DFT results

r2SCAN+rVV10 predicts that NbTe3 (space group P21/m) has a V/N of 27 Å^3/atom.
r²SCAN predicts that YTiSbO6 (space group P312) has a V/N of 12 Å^3/atom.
r²SCAN gives V3W3Al2 (space group Pmm2) a V/N of 15 Å^3/atom.
r²SCAN gives Ce2CrIrP2O2 (space group P-4m2) a V/N of 16 Å^3/atom.
r²SCAN predicts that Cd3O2Cl2 (space group P21/c) has a V/N of 19 Å^3/atom.
r2SCAN+rVV10 predicts that Tl2HgGeSe4 (space group I-42m) has a V/N of 27 Å^3/atom.
r²SCAN gives Ca3Ir4Ga7 (space group C2/m) a V/N of 18 Å^3/atom.
r2SCAN+rVV10 gives Na2CeAcSe4 (space group P2/m) a V/N of 29 Å^3/atom.
r2SCAN+rVV10 predicts that RbTl2NbO4 (space group Pmn21) has a V/N of 22 Å^3/atom.
r2SCAN+rVV10 gives Cd2O(OH)2 (space group P-3m1) a V/N of 11 Å^3/atom.
r²SCAN predicts that CoSn4 (space group I41/acd) has a V/N of 22 Å^3/atom.
r2SCAN+rVV10 gives Y4As2TeSe (space group P2/m) a V/N of 25 Å^3/atom.